We ran r²SCAN+rVV10 on thiophene adsorbed on β-Si3N4(0001) with 6.0 NH2 and 6.0 NH per nm² (molecular adsorption, coverage 0.67 nm⁻²) and found that its nearest nonbonded approach of adsorbate S to surface H is 2.93 angstrom.